Computed values

According to RPBE, F segregated at the Σ3 (111)[1-10] symmetric tilt grain boundary in fcc Cu (one solute per 0.66 nm² of boundary area) (remark: only its sign in r2SCAN was checked against measurements) has a Δ(2γ_int) per solute atom in the Rice-Wang model, solute in the as-cleaved position (negative = embrittling) of -1.71 eV.

At the PBEsol level, interstitial F at the coincidence interface of tetragonal MoSi2(110) with Ti(0001) (one solute atom per 0.71 nm², matched at 4:9 surface cells, rotated by 0.1°, Ti strained by 2.8% and 2.5%) (remark: the same calculation in r2SCAN missed its lab check; an idealized interface, with no sites tried inside the Ti; the conductor would break within itself first) shows a Δ(2γ_int) per solute atom in the Rice-Wang model, solute on the Ti fracture surface (negative = embrittling) of -2.25 eV.